InGaZnO4 [P2/m], Al on Ga's site next to a vacancy of O, Ga and Zn ordered in rows, charge +2, on the O site with 1 Ga at 1.94 Å and 3 In at 2.21 to 2.23 Å, atom: In with 5 O at 2.10 to 2.20 Å, 2.4 Å from the defect; r2SCAN; ground-state partial charge on indium from Bader analysis: 1.88 e; In Bader charge variation ΔQ with respect to the perfect lattice: -0.06 e
Si(100)-(2×1), with one Cl on each dimer atom, etch step (*Si)2(*SiCl)SiCl + HCl(g) → (*Si)(*SiCl)SiCl2 + *SiH (HCl breaking the Si-Si back bond; biaxially strained by +2%), 1.23 nm² cell; HSE06-D3(BJ)//r²SCAN+rVV10 with a ωB97M-V cluster correction (remark: not checked against measurements); adsorption energy E_ads before reaction (negative = exothermic): -0.14 eV; product energy relative to the separated reactants: -0.04 eV
amorphous SiN:H containing 20 at.% hydrogen (modeled as Si44N62H26), reaction Si-N + HF → Si-F + H-N of one molecule with one Si-N bond, at one 1.79 Å bond picked for a low transition state, with the attacked Si bonded to 1 H and 3 N, and the leaving N to 1 H and 2 Si at angles of 109° and 136° to the bond; r²SCAN+rVV10 (remark: this method missed its lab check on reaction energies; the glass is a bond-switching model; the molecule falls apart with no barrier); overall reaction energy from the free gas molecule and guest-free glass to the product (negative if downhill): -1.80 eV
baddeleyite-type hafnium oxide, O vacancy, charge -2, spin 1, on the O site with 4 Hf at a mean 2.20 Å, about C1 symmetry, nucleus: Hf with 7 O at 2.06 to 2.24 Å, 3.42 Å from the atom with the most spin; PBEsol on HSE06 geometries (remark: the ground state is unsure); atomic spin population (Voronoi partitioning): 0.028 electrons
clean β-Si3N4(0001) surface, Cl atom (in BCl2; bonded to B, and to Si of the surface) of reacted BCl3 (split into BCl2 (on N and Si) and Cl (on Si)), areal coverage of 0.67 per square nanometer; PBEsol ΔSCF on r²SCAN+rVV10 geometries (remark: not checked against measurements; the surface is metastable, as it has a lower form; other products may be lower); Cl 2p3/2 core-level shift (CLS) from the line of Cl bound to B in gas-phase BCl3: -0.04 eV
amorphous SiO2 with 4.1 OH per nm², reaction OH* + aniline → NHPh* + H2O, 1.45 nm² cell, gas at 10 Pa; transition-state theory on HSE06-D3(BJ)//r²SCAN+rVV10 (remark: r2SCAN+rVV10 missed its lab check on sticking probabilities; one patch of a glass that a learned potential made; the slab has a lower form); Arrhenius activation energy referenced to the adsorbed state at 250 °C: 1.77 eV; log10(k/s⁻¹) from the adsorbed state at 250 °C: -5.2; log10 kr (reverse reaction, kr in s⁻¹) at 250 °C: 10.7; log10 of the fraction of impinging molecules that react at 250 °C: -12.3
(CH3)3CNH2/Mo(110); r²SCAN+rVV10//rev-vdW-DF2 (remark: the same calculation in rev-vdW-DF2 missed its lab check on binding energies); Gibbs adsorption energy within the harmonic approximation at 200 °C and 10 Pa: -0.21 eV; Gibbs adsorption energy within the harmonic approximation at 300 °C and 10 Pa: 0.05 eV; Gibbs adsorption energy within the harmonic approximation at 400 °C and 10 Pa: 0.30 eV
the reaction CH3OH* → CH3* + OH* on Si-terminated tetragonal WSi2(112); RPBE//rev-vdW-DF2 (remark: a structure isn't fully relaxed); forward barrier Ea,fwd, referenced to the adsorbed reactant: 0.79 eV; transition-state energy relative to the gas-phase reactant: 0.58 eV
HfCp(NMe2)3 adsorbed on amorphous Si2N2O with 1.7 NH2, 3.4 OH and 3.4 NH per nm², 0.85 intact molecules per nm²; HSE06-D3//r²SCAN+rVV10 (remark: not checked against measurements; one small patch, and a learned potential made the glass; the surface is metastable, as it has a lower form); adsorption energy, defined as E(adsorbate/surface) − E(surface) − E(free adsorbate): -1.07 eV
defect-free O site near the all-amorphous interface of HfO2 on InGaZnO4, 1.8 Å into the amorphous HfO2 from interface 1, total charge +1, reaction: O-H → H on another O, sought towards the channel's middle; r2SCAN (remark: one path at one site in one model; not checked against measurements); ΔE‡ (forward): 0.28 eV; back-reaction barrier, Eb,rev: 0.53 eV; reaction energy, ΔE: -0.25 eV
SiMe3(OMe) adsorbed on Ru(0001), with a quarter layer of O in hcp hollows (2×2), 0.99 intact molecules per nm²; r²SCAN+rVV10; shortest bond length between an H atom of the adsorbate and an Ru atom of the surface: 2.08 Å; largest change in Si-O bond length on adsorption: 0.028 Å; largest change in C-H bond length on adsorption: 0.027 Å; largest change in C-O bond length on adsorption: 0.018 Å
(2×1)-reconstructed Si0.5Ge0.5(100) surface with each dimer atom terminated by one hydrogen atom, etch step (*Ge)2(*GeH)Si(OH) + H2O(g) + H2O(g) → (*Ge)(*GeH)Si(OH)2 + *GeH + H2O(g) (H2O breaking the Si-Ge back bond, with a second H2O as the proton's relay), Si center, neighbors before reaction O (1.66 Å), Ge (2.39 Å), Ge (2.39 Å) and Ge (2.46 Å), scission of the 2.39 Å bond, 1.22 nm² cell; rev-vdW-DF2//r²SCAN+rVV10 (remark: not checked against measurements; one random arrangement of the alloy); simultaneous adsorption energy of both reactant molecules (below zero when bound): -0.91 eV; reaction energy from separated reactants to separated products: -0.28 eV; energy of the separated products relative to the separated reactants for the best site found: -0.34 eV; final-state energy relative to the separated reactants (products still adsorbed): -0.66 eV; desorption energy of the gas-phase product: 0.37 eV
H2O + GaCl2(NH2)(H2O) reaction yielding NH3 + GaCl2(OH)(H2O) in water, solutes in molecular (undissociated) form, 1 M in pure water, implicit solvation only; ωB97M-V/C-PCM//B3LYP-D4 (remark: checked against only a few measurements); change in Gibbs energy on reaction at 25 °C: 51.3 kJ mol⁻¹
isolated system of one neutral manganese atom and one neutral antimony atom, zero of energy at infinitely separated atoms, lowest electronic state obtained; scalar-relativistic PBE0 (remark: not checked against measurements); interaction energy ΔE_int at 0.3 Å: 8100.8 eV; interaction energy ΔE_int at 0.35 Å: 5467.6 eV; interaction energy ΔE_int at 0.4 Å: 3829.3 eV; interaction energy ΔE_int at 0.45 Å: 2770.6 eV; interaction energy ΔE_int at 0.5 Å: 2025.1 eV; interaction energy ΔE_int at 0.6 Å: 1085.9 eV
fourth transition state in the aqueous cleavage of the Si-O bond of SiF3-OGe(OH)3 (a cluster model of SiGe's oxide) by F⁻, 3 further explicit waters, etchant at 1 mol/L, associative path; at this point: Si-O breaks; ωB97M-V/SMD//B3LYP-D4; WBI(Si–O_leaving): 0.11; IAO partial charge of the central Si: 2.02 e; q_IAO(leaving O): -0.85 e
bond scission in a free Sn(OAc) molecule yielding Sn and OAc; r²SCAN-D4//ωB97X-D3(BJ) (remark: not checked against measurements; an atom's spin-orbit lowering may be too small); 0 K bond dissociation energy: 3.84 eV